First-principles data

* Al2AsSb (P-4m2): RPBE+D3 hole conductivity effective mass (directional harmonic mean) 0.195 mₑ, G_H 34.16 GPa, Hill-averaged Young's modulus 86.24 GPa, elastic stiffness coefficient c11 113.0 GPa, elastic stiffness coefficient c12 23.22 GPa
* SnCO4 (R-3m): r²SCAN (remark: doubtful) hole conductivity effective mass (directional harmonic mean) 4.593 mₑ
* Ba2LiScO4 (P4/mmm), +1% isotropic strain within the (001) plane: GGA-PBEsol hole conductivity effective mass (directional harmonic mean) 0.947 mₑ, ΔE vs. the undeformed cell 1.922 meV/atom, average in-plane stress (tensile positive) 1.994 GPa
* HfSi2O6 (C2), constrained to the GeSi2O6 lattice: r²SCAN (remark: doubtful) hole conductivity effective mass (directional harmonic mean) 1.939 mₑ
* Al3PAsSb (Imm2): r²SCAN+rVV10 hole conductivity effective mass (directional harmonic mean) 0.271 mₑ
* BiSb3Te6, atomically thin sheet, +3% in-plane biaxial strain: GGA-PBE hole conductivity effective mass (directional harmonic mean) 0.570 mₑ, ΔE vs. the undeformed cell 11.57 meV/atom, mean in-plane stress (σ_xx + σ_yy)/2 (negative in compression) 1.883 N/m
* CdZn2S2Se (P3m1), on the lattice of MgZn2S2Se: PBEsol+D3(BJ) hole conductivity effective mass (directional harmonic mean) 0.289 mₑ
* AlB3N4 (R3m), 4.5 GPa: LAK hole conductivity effective mass (directional harmonic mean) 0.883 mₑ